Calculated properties

Formula & Space group & System & Functional & Remark & Substitution energy [eV] \\
\hline
CdCu$_{2}$Yb$_{5}$ & Fmmm & Ta substitutional on Yb (3-fold site), substitution level 1/20 & AM05 & doubtful: it includes the strain energy of another functional's geometry & 2.89 \\
VPt3 & Pm-3m & Cr substituting for Pt, 1 in 24 & MACE-MPA-0 (machine-learned potential) & - & 0.21 \\
tetra-auricupride (CuAu) & - & In substitutional on Cu, substitution level 1/16 & PET-OMAD-S (machine-learned potential) & doubtful: it relaxed to a cell whose proportions differ from the given one's by over 8% & 0.03 \\
MoW$_{2}$Ge$_{3}$Si$_{3}$ & Fmm2 & Ga substitutional on Si (next to 1 Ge, 4 Mo, 4 Si and 1 W), substitution level 1/12 & GGA-PBEsol & doubtful: it relaxed to a cell whose proportions differ from the given one's by over 8% & 0.56 \\
InGa4Al3As8 & Pm & Sn substituting for Al (site 1 of 3), 1 in 6 & HSE & doubtful & 2.13 \\
Cd$_{5}$MgS$_{6}$ & R3 & Zn substitutional on Cd (site 3 of 3), substitution level 1/20 & r²SCAN & - & -0.20 \\
In$_{3}$CuCo & P3m1 & Al substitutional on In (next to 3 Co and 3 Cu), substitution level 1/18 & HSE & - & -0.59 \\
Zn$_{4}$CoSc$_{5}$ & P4/mmm & Hg substitutional on Zn (8-fold site), substitution level 1/16 & r2SCAN+rVV10 & doubtful: it includes the strain energy of another functional's geometry & -0.19 \\
Ru2NiAgAl6 & C2 & Si substituting for Al (site 4 of 6), 1 in 18 & BEEF-vdW & doubtful: it includes the strain energy of another functional's geometry & 1.05 \\
In2S3 & R-3c & As substituting for In, 1 in 12 & r²SCAN & - & 2.09 \\
Ag$_{6}$SiSO$_{8}$ & I4$_{1}$/amd & Zr substitutional on Ag (5-fold site), substitution level 1/12 & MACE-MPA-0+D3(BJ) (machine-learned potential) & - & -4.19 \\
AlPS3Se & P1 & Hg substituting for Al, 1 in 6 & r²SCAN & - & 3.47 \\
La8Rh5Co & I-4 & Pd substituting for Rh (site 1 of 2), 1 in 10 & GGA-PBEsol & - & -0.24 \\
Sc$_{3}$O & R$\bar{3}$c & La substitutional on Sc, substitution level 1/24 & TM & doubtful: it includes the strain energy of another functional's geometry & 0.78 \\
WC-type NbN & - & Lu substitutional on Nb, substitution level 1/18 & r²SCAN & - & 0.73 \\
CaB$_{2}$GeO$_{6}$ & R$\bar{3}$ & Bi substitutional on Ge, substitution level 1/4 & HSE & - & 3.78 \\